Calculations on a Zn atom (with a share of the trapped electrons; neighbours O at 2.00, 2.11 and 2.12 Å; nearest metal Zn at 2.53 Å; 1.54 Å from the defect) at an O vacancy holding one H (charge -1; as H on metal; the missing O was bonded to 3 In and 1 Zn; nearest metals Zn at 1.5 Å, Zn at 1.7 Å, Zn at 1.8 Å, Zn at 2.4 Å and Zn at 3.2 Å) in amorphous InGaZnO4 with r2SCAN (remark: a learned potential made the glass; metals trap two of the electrons, and in HSE06 such forms are almost never as stable as charge +1; includes a lasting rearrangement of the glass) yield a defect-induced increase in the s-electron population of the atom's sphere of 0.06.